Simulation summary

r2SCAN+rVV10 shifted to the HSE06 gap gives Eu$_{3}$SnI$_{8}$ in R$\bar{3}$m, #166 a refractive index at 589 nm (E ⊥ c) of 2.19 and a real part of the refractive index for E ∥ c at 589 nm of 2.08.
r2SCAN+U gives NiCr$_{2}$O$_{4}$ in Ima2, #46 an electron effective mass along the a axis of 5.6 m₀, an effective mass of electrons along the crystallographic c axis of 6.0 m₀ and an effective mass of electrons along the crystallographic b axis of 45 m₀.
r2SCAN predicts that Ca$_{2}$Ag$_{3}$Al in Fmmm, #69 has a spectral position of the reflectivity minimum of 730 nm and a reflectance at the dip of 64 %.
r2SCAN gives PuAl$_{2}$Si$_{2}$ in Imma, #74 a reflectance at a wavelength of 450 nm of 57 %, a reflectance at a wavelength of 550 nm of 60 %, a reflectance at a wavelength of 633 nm of 62 % and a reflectance at a wavelength of 650 nm of 63 %.